DFT results

Q: What does HSE give for calcium difluoride [Fm-3m]?
A: The lattice constant a is 5.468 Å, the density is 3.172 g/cm³, the mean distance to the nearest neighbour is 2.368 Å, the shortest distance from Ca to its first shell of neighbours is 2.368 Å and the longest distance from Ca to its first shell of neighbours is 2.368 Å.
Measurements on it find a = 5.45 Å and a density of 3.18 g/cm³ (natural).